When PtLi2Na2O4 (C2/m) is calculated with PBEsol (remark: without LO-TO splitting), the highest zone-center phonon frequency is 585 cm⁻¹.
When Sn2ZrS5Se (P3m1) is calculated with rVV10 (remark: without LO-TO splitting), the highest zone-center phonon frequency is 326 cm⁻¹.
When In3As2 (R-3m) is calculated with HSE12s (remark: without LO-TO splitting), the highest zone-center phonon frequency is 153 cm⁻¹.
We ran PET-OMat-S (machine-learned potential) on YAu2Ge2 (I4/mmm) (at 3 GPa) (remark: without LO-TO splitting) and found that its highest zone-center phonon frequency is 289 cm⁻¹.
When GaRhFeZr (F-43m) (+1.5% (001) biaxial strain, out-of-plane dimension fixed) is calculated with HSEsol (remark: without LO-TO splitting), the highest zone-center phonon frequency is 250 cm⁻¹.
When ZnPb4S2Te3 (R3m) is calculated with PBEsol (remark: without LO-TO splitting), the highest zone-center phonon frequency is 215 cm⁻¹.
When Mg2CdS3 (Cc) is calculated with PBEsol (remark: without LO-TO splitting), the highest zone-center phonon frequency is 345 cm⁻¹.
When α-cadmium(II) sulfate (at 2 GPa) is calculated with PET-OMAD-S (machine-learned potential) (remark: without LO-TO splitting), the highest zone-center phonon frequency is 1118 cm⁻¹.